LaMgAuP2 (P3m1, no. 156) / r²SCAN / stiffness matrix element C11 155 GPa / stiffness matrix element C12 47.9 GPa / stiffness matrix element C13 43.5 GPa / stiffness matrix element C33 126 GPa / stiffness matrix element C44 30.4 GPa / stiffness matrix element C14 4.4 GPa
Ti3PdAl2C (Fd-3m, no. 227) / r²SCAN / real permittivity ε′ at 633 nm -1.8 / ε2 at 633 nm 18